Simulation summary

crystal, symmetry, case, method, remark, result
Ni2Al3, P-3m1, "dissolved Sc, rich limits set by the pure elements or spontaneous vacancies, ignoring other compounds", PBEsol on r²SCAN geometries, the same calculation in r2SCAN missed its lab check; may not be converged with the cell's size; this route is in doubt, "equilibrium activation energy of diffusion by Ni vacancies, from its most stable site (Ni-rich) 6.57 eV; equilibrium activation energy of diffusion by Ni vacancies, from its most stable site (Al-rich) 2.43 eV"
nickel disilicide, Fm-3m, "Ag solute, chemical potentials bounded by the elemental phases or spontaneous vacancy formation, competing compounds not considered", PBEsol on r²SCAN geometries, the same calculation in r2SCAN missed its lab check; this route is in doubt, "equilibrium activation energy of diffusion by Ni vacancies, from its most stable site (Ni-rich) 8.75 eV; equilibrium activation energy of diffusion by Si vacancies, from its most stable site (Ni-rich) 1.49 eV; equilibrium activation energy of diffusion by Ni vacancies, from its most stable site (Si-rich) 5.36 eV; equilibrium activation energy of diffusion by Si vacancies, from its most stable site (Si-rich) 2.17 eV"